Simulation summary

Compound & Case & Functional & Remark & Orders of magnitude by which uptake on Cu(111) is faster than on SiOCH at 150 °C \\
\hline
bare Cu(111) versus methylated amorphous SiO2 (a model of SiOCH), with 2.8 Si-CH3 and 1.4 OH per nm² & initial uptake of RuO4 after the inhibitor methanethiol (100 Pa; a full layer wherever it stays), precursor at 10 Pa & transition-state theory on r²SCAN+rVV10 (no better than guessing on published processes) & this method missed its lab check on sticking probabilities; first steps on ideal surfaces, not a film's selectivity; one patch of a glass that a learned potential made; the slab may have a lower form; this approach missed its lab check on selectivity & 13.2 \\